First-principles data

r2SCAN+rVV10//rev-vdW-DF2 predicts that H$_2$ adsorbed on Mo(321) with a precoverage of 1.8 C$_6$H$_6$ nm⁻² (surface cell area 1.67 nm²) (remark: the same calculation in rev-vdW-DF2 missed its lab check on clean surfaces; it may split as it lands; the clean surface's cell may differ in width) has an adsorption energy relative to that on the clean surface (positive = destabilized) of 0.16 eV.

PW6B95-D3(BJ)//ωB97X-D3(BJ) gives the gas-phase protolysis Pt(CH3)(NH2)(cod) + NH3 → Pt(NH2)2(cod) + CH4 (cod: 1,5-cyclooctadiene) (remark: the same calculation in ωB97M-V missed its lab check on activation energies) an enthalpy barrier at 298 K with respect to the free reactants on the singlet potential energy surface of 188.9 kJ mol⁻¹.

LC-ωPBE-D3(BJ)/SMD//B3LYP-D4 gives the aqueous oxidation of the Si-Si bond of SiH-Si at a corner of a ten-atom cage cut from silicon and capped with H, as on a (111) face (a cluster model of silicon) by peracetic acid with HF (3 additional explicit water molecules, 1 M preassociated etchant, stepwise oxidation) (remark: this method missed its lab check; the change with temperature is unreliable) a log10(k$_{Eyring}$/s⁻¹) per bond at 80 °C with 1 mol/L pre-associated etchant of -8.6.

r2SCAN+rVV10 gives a free-standing wurtzite (P6_3mc) AlN(0001) slab with 7 cation layers (2×2 supercell, 3 OH⁻ added on the face P points toward and 3 H⁺ on the opposite face, 1 substitutional Y_Al per 33 Å² in the middle layers) (remark: not checked against measurements) a solution energy (taking up rock-salt YN and giving off wurtzite AlN) of 2.687 eV per Y.

RPBE on r2SCAN+rVV10 geometries predicts that a ferroelectric Pca2_1 Hf$_{0.5}$Zr$_{0.5}$O$_2$(001) film sandwiched between Mo-terminated MoN(0001) electrodes under short-circuit conditions (ferroelectric: ordered alloy, 8 cation layers, single domain, electrodes: NiAs-type MoN strained to the ferroelectric, interfaces: abrupt, polarization reference: cubic fluorite) (remark: not checked against measurements; the electrode is strained by up to 8.1%) has an out-of-plane electric field in the film (negative when opposite to the polarization) of 5.3 MV/cm.

G0W0@ωB97X-D3(BJ)//ωB97X-D3(BJ) gives gaseous Ru(Me-amd)2 (name: bis(N,N'-dimethylacetamidinato)ruthenium) (remark: not checked against measurements) a binding energy of occupied level 13, counted from the highest, with levels of like energy grouped of 10.6 eV, a binding energy of occupied level 14, counted from the highest, with levels of like energy grouped of 10.8 eV, a binding energy of occupied level 15, counted from the highest, with levels of like energy grouped of 11.3 eV, a binding energy of occupied level 16, counted from the highest, with levels of like energy grouped of 11.6 eV, a binding energy of occupied level 17, counted from the highest, with levels of like energy grouped of 11.8 eV and a binding energy of occupied level 18, counted from the highest, with levels of like energy grouped of 12.0 eV.

PBEsol on HSE06 geometries gives Al on Si's site next to Mg on Si's site in 4H-SiC in P63mc (4H polytype, charge -1, spin 1, on the hexagonal site of Si and the quasi-cubic site of Si, about Cs symmetry, nucleus: C with 2 Si at 1.82 to 1.83 Å, 1 Al at 1.96 Å and 1 Mg at 2.13 Å, with the most spin) an A$_{iso}$(¹³C) of 14.2 MHz, a ¹³C anisotropic hyperfine parameter b (A∥ = a + 2b) of 19.3 MHz and an atomic spin population (Voronoi partitioning) of 0.456 electrons.

r2SCAN gives Ag at the (21-31) twin boundary in hcp Ru (substituting on the most open Ru site, one solute atom per 0.93 nm²) (remark: this method missed its lab check) an E$_{seg}$ relative to a substitutional site in bulk Ru (negative if bound) of -0.86 eV.

rev-vdW-DF2//r2SCAN+rVV10 gives the etch step (*N)SiF3 + CH3F(g) → *N(CH3) + SiF4(g) (CH3F breaking the last Si-N back bond; once the site has reacted with 2 HF) on amorphous Si$_3$N$_4$ surface with 4.3 F/nm² and 4.3 NH/nm² (initial d(Si-F) = 1.57, 1.58, 1.58 Å and d(Si-N) = 1.67 Å at the reacting Si, 1.67 Å bond broken, cell area 1.16 nm²) (remark: not checked against measurements; one patch of a glass that a learned potential made; one site of one small amorphous model; the surface is metastable, as it has a lower form) a ΔE$_{ads}$ prior to reaction (< 0 when bound) of -0.41 eV.

DD-r2SCAN predicts that a F–Al defect pair (F$_{O}$–Al$_{Si}$) in sinoite (disilicon dinitride oxide) (minimum-energy configuration at every charge state) (remark: the pair may not be bound; not checked against measurements) has a transition level ε(2-/0) measured from the VBM of 5.87 eV, a dε(0/-2)/dP, referenced to the VBM of 4 meV/GPa and a pressure coefficient of E$_C$ − ε(0/-2) of 59 meV/GPa.

r2SCAN+rVV10 gives Ta(NtBu)(NEt2)3 adsorbed on Si(111), with one CH3 on each top Si atom (intact molecule, surface coverage 0.65 nm^-2) an adsorption-induced deformation energy of the surface of 0.01 eV, a distortion energy of the adsorbate, E$_{dist}$,ads of 0.03 eV, an interaction energy of adsorbate and substrate frozen in their adsorbed geometries of -0.82 eV and a non-local van der Waals contribution to the adsorption energy of -0.66 eV.

ωB97M-V/SMD//B3LYP-D4 predicts that the aqueous cleavage of the Si-O bond of SiF3-OAl(OH)3⁻ (a cluster model of a silicate of Al) by water (associative mechanism, in pure water, 3 extra water molecules treated explicitly) (remark: this method missed its lab check; includes the metal's uptake of water; the metal may hold too few waters; forms with a further bridge, which can be much lower, were left out) has an electronic energy of the reactant complex relative to the isolated reactants of -47.9 kJ mol⁻¹, an electronic energy of TS1 (Si–O bond formation) relative to the isolated reactants of -36.0 kJ mol⁻¹, an electronic energy of the first intermediate (adduct) relative to the separated reactants of -49.0 kJ mol⁻¹, an electronic energy of TS2 (H transfer) relative to the separated reactants of -29.0 kJ mol⁻¹, a ΔE$_{elec}$ of INT2 (adduct) vs. separated reactants of -67.6 kJ mol⁻¹ and an electronic energy of TS3 (H transfer) relative to the separated reactants of -38.9 kJ mol⁻¹.

rev-vdW-DF2 gives SiHCl2 adsorbed on Si-terminated CoSi2(111) precovered with 2.7 Me-amd per nm² (1.49 nm² cell, Me-amd: N,N'-dimethylacetamidinate) (remark: this method missed its lab check on clean surfaces; the layer has a lower arrangement that the search missed; the clean surface's cell may differ in width) an adsorption energy relative to that on the clean surface (positive = destabilized) of -0.07 eV.

r2SCAN+rVV10 on rescaled rev-vdW-DF2 geometries gives O at a subsurface interstitial site of the Si/Ti-terminated Ti$_5$Si$_3$(0001) surface (weakest-bound of 2 O_ads per cell (4.2 nm⁻²) taken to its lowest-energy site with depth between 2.15 and 4.3 Å, the rest remaining O_ads) (remark: the same calculation in rev-vdW-DF2 missed its lab check on pure metals; the slab may have a lower magnetic state; run without spin, though it may be magnetic) an energy relative to the adsorbed state O* of -2.41 eV.

PBE0-D3(BJ)/SMD//B3LYP-D4 gives Al-P bond breaking by HCl(aq) in AlP modeled as an AlCl2(H2O)-PH2 cluster (microsolvated by 3 additional H2O, c(preassociated etchant) = 1 mol/L, entering ligand first adds to the metal center) (remark: this method missed its lab check; the metal has fewer neighbors than in many solids, so may react far more easily than its film; the metal may hold too few waters; ωB97M-V's barriers on metals are below measured ones) a Gibbs energy of activation at 25 °C taken as the largest increase from the reactants or any preceding minimum of 50.6 kJ mol⁻¹ and a log10(k$_{Eyring}$/s⁻¹) per bond at 25 °C with 1 mol/L pre-associated etchant of 3.9.

HSE06 on r2SCAN geometries gives a Ga atom (bonded to 4 O and 1 H; to 5 O without the defect; 1.79 Å from the defect) at an O vacancy holding two H (charge +2; as one H on metal and a hydroxyl; the missing O was bonded to 3 Ga; nearest metals Ga at 1.9 Å, Ga at 2.0 Å, Ga at 2.1 Å, Zn at 3.0 Å and Ga at 3.1 Å) in amorphous oxide of Ga and Zn in the atomic ratio 5:1 (remark: such values missed their lab check; a learned potential made the glass; the sign means little, as η is near 1) a ⁷¹Ga quadrupole coupling constant (C_Q) of -33.9 MHz.